Computed values

1. La3PbI3 in I4_132: r²SCAN bulk modulus B0 27 GPa